DFT results

formula	system	theory	remark	result
amorphous In-Ga mixed oxide with a molar In-to-Ga ratio of 1:2	Ga atom (bonded to 4 O; 3.42 Å from the defect) at interstitial H (charge -1; as H on metal; nearest metals In at 1.8 Å, In at 1.9 Å, Ga at 2.6 Å, Ga at 3.0 Å and Ga at 3.1 Å)	HSE06 on r2SCAN geometries	such values missed their lab check; a learned potential made the glass; usually not the lowest form at this charge; includes a lasting rearrangement of the glass	C_Q(⁷¹Ga) 20.6 MHz
amorphous In-Ga mixed oxide with a molar In-to-Ga ratio of 1:1	Ga atom (bonded to 6 O at 1.90 to 2.17 Å), defect-free quenched configuration #5	r²SCAN	such values missed their lab check; a learned potential made the glass	C_Q(⁷¹Ga) 11.0 MHz; electric field gradient asymmetry parameter 0.78
amorphous In-Ga mixed oxide with a molar In-to-Ga ratio of 3:1	Ga atom (bonded to 4 O at 1.80 to 1.89 Å), defect-free quenched configuration #5	r²SCAN	such values missed their lab check; a learned potential made the glass	C_Q(⁷¹Ga) 21.5 MHz; electric field gradient asymmetry parameter 0.78
amorphous In-Ga-Zn oxide (In:Ga:Zn = 2:3:1)	Ga atom (bonded to 4 O at 1.83 to 1.88 Å) (the 5th highest in coupling of 5 such), defect-free, quenched sample 3	r²SCAN	such values missed their lab check; a learned potential made the glass	C_Q(⁷¹Ga) -11.2 MHz; electric field gradient asymmetry parameter 0.88
amorphous Ga-Zn mixed oxide with a molar Ga-to-Zn ratio of 5:1	Ga atom (bonded to 4 O; 3.99 Å from the defect) at an O vacancy (charge +2; the missing O was bonded to 3 Ga; nearest metals Ga at 1.9 Å, Ga at 2.2 Å, Ga at 2.3 Å, Ga at 3.0 Å and Ga at 3.5 Å)	LAK on r2SCAN geometries	such values missed their lab check; a learned potential made the glass	C_Q(⁷¹Ga) -15.6 MHz
a-InGaZnO (In:Ga:Zn = 1:4:1)	Ga atom (bonded to 4 O; 3.12 Å from the defect) at an O vacancy (charge +2; the missing O was bonded to 1 In and 3 Ga; nearest metals Ga at 2.1 Å, Ga at 2.2 Å, Ga at 2.3 Å, In at 2.5 Å and Ga at 3.1 Å)	r²SCAN	such values missed their lab check; a learned potential made the glass; includes a lasting rearrangement of the glass	C_Q(⁷¹Ga) 5.4 MHz; electric field gradient asymmetry parameter 0.72
amorphous In-Ga mixed oxide with a molar In-to-Ga ratio of 1:5	Ga atom (bonded to 4 O; 3.48 Å from the defect) at an O vacancy (charge +2; the missing O was bonded to 3 Ga; nearest metals Ga at 1.8 Å, Ga at 2.0 Å, Ga at 2.3 Å, Ga at 2.5 Å and Ga at 3.2 Å)	r²SCAN	such values missed their lab check; a learned potential made the glass; includes a lasting rearrangement of the glass	C_Q(⁷¹Ga) 21.7 MHz; electric field gradient asymmetry parameter 0.52
amorphous Ga-Zn mixed oxide with a molar Ga-to-Zn ratio of 2:1	Ga atom (bonded to 4 O; 3.70 Å from the defect) at an O vacancy holding one H (charge +1; as H on metal; the missing O was bonded to 2 Ga and 2 Zn; nearest metals Ga at 2.2 Å, Zn at 2.4 Å, Ga at 2.4 Å, Zn at 2.6 Å and Ga at 3.5 Å)	LAK on r2SCAN geometries	such values missed their lab check; a learned potential made the glass; the sign means little, as η is near 1	C_Q(⁷¹Ga) 13.6 MHz
a-InGaZnO (In:Ga:Zn = 1:3:6)	Ga atom (neighbours O at 1.79, 1.84, 1.84 and 1.89 Å; nearest metal Ga at 3.00 Å; 3.64 Å from the defect) at an O vacancy (charge +2; the missing O was bonded to 1 Ga and 3 Zn; nearest metals Zn at 1.7 Å, Ga at 2.3 Å, Ga at 2.6 Å, Zn at 2.8 Å and Zn at 2.8 Å)	LAK on r2SCAN geometries	such values missed their lab check; a learned potential made the glass; includes a lasting rearrangement of the glass	C_Q(⁷¹Ga) 15.9 MHz; electric field gradient asymmetry parameter 0.21
amorphous In-Ga-Zn oxide (In:Ga:Zn = 3:1:2)	Ga atom (bonded to 5 O; 3.53 Å from the defect) at interstitial H (charge -1; as a hydroxyl; nearest metals Ga at 2.3 Å, Zn at 2.5 Å, In at 2.6 Å, In at 2.8 Å and Zn at 2.8 Å)	r²SCAN	such values missed their lab check; a learned potential made the glass; it may ionize in a larger cell; metals trap two of the electrons, and in HSE06 such forms are almost never as stable as charge +1; the sign means little, as η is near 1	C_Q(⁷¹Ga) -9.7 MHz; electric field gradient asymmetry parameter 0.94
a-InGaZnO (In:Ga:Zn = 1:2:1)	Ga atom (bonded to 4 O; 3.97 Å from the defect) at interstitial H (charge -1; as H on metal; nearest metals Ga at 1.7 Å, In at 2.1 Å, Zn at 3.5 Å, Ga at 3.6 Å and Ga at 3.8 Å)	HSE06 on r2SCAN geometries	such values missed their lab check; a learned potential made the glass; usually not the lowest form at this charge; includes a lasting rearrangement of the glass	C_Q(⁷¹Ga) -11.7 MHz
amorphous Ga-Zn mixed oxide with a molar Ga-to-Zn ratio of 1:2	Ga atom (bonded to 4 O at 1.83 to 1.87 Å) (the 3rd highest in coupling of 3 such), defect-free quenched configuration #5	HSE06 on r2SCAN geometries	such values missed their lab check; a learned potential made the glass; the sign means little, as η is near 1	C_Q(⁷¹Ga) -9.0 MHz